Crystal  Space group  Functional  Remark  Result
Y2NiGe3  Fddd  r²SCAN  -  shear modulus 64 GPa; Young's modulus 157 GPa
orthorhombic Zr8Ge8Sb3AsTe4  Cmm2, No. 35  r²SCAN  -  bulk modulus 97 GPa
tetragonal sodium lithium beryllium oxide (NaLiBe3O4)  I4_1/a, No. 88  r²SCAN  -  net magnetic moment 0.0 μB/atom
triclinic Cu5O5N(0 0 1) surface  P-1, No. 2  r2SCAN+U+rVV10  -  surface energy 1.1 J/m2
scheelite-type strontium molybdate(0 0 1) surface  I4_1/a, No. 88  band alignment in G0W0 (on r2SCAN's bands)  -  ionisation energy by G0W0 at the most stable face 8.65 eV; electron affinity by G0W0 at the most stable face 2.45 eV
Sc3Si2  P4/mbm  r²SCAN  the magnetic order is undecided  net magnetic moment 0.1 μB/atom
orthorhombic neodymium lutetium oxide (NdLuO3)  Pnma, No. 62  r²SCAN  4f moments left out  net magnetic moment 0.0 μB/atom
LiAlSiTe2Se2  C2  HSE  -  calculated band gap 2.7 eV